Within r2SCAN, UCoP2 in P4/nmm is found to have a highest magnetic moment on any atom of 2.04 μ_B, a μ0M of 0.47 T, a magnitude of the spin polarization at the Fermi level of 70 % and an energy advantage of parallel spin alignment over the best alternative arrangement of 6 meV per magnetic atom. SnBr2 in Pnnm was studied in r2SCAN, where its mean atomic volume equals 35.6 Å3/atom. NaAgBa2O4 in P4/mmm was studied in r2SCAN, where its net magnetic moment μ equals 0.00 μ_B/atom. CaPdF6 in R-3 was studied in r2SCAN, where its mass per unit volume equals 3.80 g cm⁻³, its decomposition energy ΔEd (compound minus competing phases) equals -84 meV/atom and its crystal binding energy relative to isolated atoms equals 3.96 eV per atom. In experiments on it, the density is 3.81 g/cm³ (LiSbF6 type, X-ray). PdPtI4 in P-1 was studied in optB86b-vdW, where its mass per unit volume equals 6.94 g cm⁻³ and its decomposition energy ΔEd (compound minus competing phases) equals 59 meV/atom. Rb2K2O(O2) in Cmmm was studied in r²SCAN+rVV10, where its mean atomic volume equals 25.8 Å3/atom. Within r²SCAN+rVV10, Mn2CrI6 in C2/m is found to have a highest magnetic moment on any atom of 4.53 μ_B, a μ0M of 0.00 T and an energy advantage of parallel spin alignment over the best alternative arrangement of -7 meV per magnetic atom. Within HSEsol, K2SeBr2Cl4 in I4/m is found to have a net magnetic moment μ of 0.00 μ_B/atom.